Calculated properties

Q: What does DFT-r2SCAN give for a Bi dopant on a Si site (Bi_Si) (site 4 of 4) in Sn₂Si₄C₅Ge (P3m1) (dopant: Bi, 6.25%)?
A: The density of electronic states g(E) within roughly 0.4 eV on either side of the Fermi level is 0.089 states/eV per atom.

Q: What does PBE+D3 give for SnGeS₄ (P2/m) (remark: doubtful)?
A: The hole eff. mass (directional harmonic avg.) is 0.790 m₀.

Task: estimate the DFT-PBEsol result for MnCo(11-20) (P-6m2) (film thickness 7.3 Å) (remark: doubtful).
Answer: average distance from each atom to its closest neighbor 2.328 Å, distance between the top and bottom atomic planes of the slab 5.918 Å and smallest interatomic separation 2.311 Å

Q: What does SevenNet-0 (machine-learned potential) give for Ag substituting for Ru in RuB2 (Pmmn) (1 in 16)?
A: The substitution energy is 3.66 eV.